* WPt in Pmma: DFT (r2SCAN) energy of formation -0.2 eV per atom
* CaSiO3 in R-3: DFT (r2SCAN) energy of formation -3.2 eV per atom [expt.: CaSiO3 (wollastonite, P-1): formation enthalpy = -1634 kJ/mol (298 K, derived from calorimetric measurements)]
* AuAl₅Si₄ in Pmm2: DFT (r2SCAN) energy of formation -0.1 eV per atom
* Co₂TiIn in P6₃/mmc: DFT (r2SCAN) energy of formation -0.2 eV per atom
* LuGaO in Cmcm: DFT (r2SCAN) energy of formation -2.2 eV per atom
* In2GeTe4 in P-3: r²SCAN+rVV10 energy of formation -0.3 eV per atom
* Cu₃SiO₃ in P222₁: DFT (r2SCAN) energy of formation -1.2 eV per atom
* LaCu2Si2 in I4/mmm: DFT (r2SCAN) energy of formation -0.6 eV per atom
* Pr₄Mn₈GeSi₃C₄ in P4mm: DFT (r2SCAN) energy of formation -0.2 eV per atom
* K₂NaMnH₆ in Fm3̄m: DFT (r2SCAN) energy of formation -0.2 eV per atom
* Li₃CaCuTe₃ in R3m: r²SCAN+rVV10 energy of formation -1.1 eV per atom
* GaAl2MoTe6 in C2: r²SCAN+rVV10 energy of formation -0.4 eV per atom
* Pb₂TiO₅ in P1: r²SCAN+rVV10 energy of formation -2.0 eV per atom
* Ga₂MoO₅ in C2/c: DFT (r2SCAN) energy of formation -2.1 eV per atom
* CuWO4 in C2/c: r²SCAN+U energy of formation -1.6 eV per atom [expt.: CuWO4 (P-1): formation enthalpy = -1105 kJ/mol (298 K)]
* Al3C2 in P3m1, no spin: DFT (r2SCAN) energy of formation -0.2 eV per atom
* Ca₂AlVO₆ in P2₁: DFT (r2SCAN) energy of formation -3.1 eV per atom
* FePtInO₅ in P2/m: r²SCAN+U energy of formation -1.4 eV per atom
* FeNb₂O₇ in P1: r²SCAN+U+rVV10 energy of formation -2.4 eV per atom
* Rb₄Ge₃Si in P4̄3n: DFT (r2SCAN) energy of formation -0.2 eV per atom
* Tc7SiO24 in R-3: DFT (r2SCAN) energy of formation -1.5 eV per atom
* ScBO3 in P-1: DFT (r2SCAN) energy of formation -3.1 eV per atom
* Pt₂TeSe₄ in P1̄, no spin: r²SCAN+rVV10 energy of formation -0.4 eV per atom
* Cu₆Sn in P3: DFT (r2SCAN) energy of formation 0.0 eV per atom